Calculations on a sheet of Sn2Si2S2Te3Se3 with r2SCAN meta-GGA (remark: doubtful) yield a vacuum work function of 5.2 eV. With DFT-LDA, we obtain for the (110) surface of TiWGe2Si2 [F222] (6.2 Å film) a vacuum work function of 4.5 eV. With DFT-LDA, we obtain for the (100) surface plane of Si1 Zr2 [#140] (film thickness 13.1 Å) a vacuum work function of 3.1 eV. Calculations on the (110) surface plane of B2 RhAl [#221] (film thickness 10.6 Å) with DFT (PBEsol) yield a vacuum work function of 5.0 eV. Calculations on a (10-10) thin film of Cu1 Sn1 (ca. 11 Å thick) with r²SCAN+rVV10 yield a vacuum work function of 4.5 eV. Calculations on the (010) surface plane of Sb4 Se3 Te3 [#12] (film thickness 6.2 Å) with PBEsol+D3(BJ) yield a vacuum work function of 4.8 eV. Calculations on the (100) surface plane of Al2 Co1 Ni1 [#4] (film thickness 13.8 Å) with DFT (PBE) yield a vacuum work function of 4.6 eV. With DFT (PBEsol), we obtain for the (110) surface of LaNi2SiGe [I4mm] (6.2 Å film) a vacuum work function of 3.8 eV.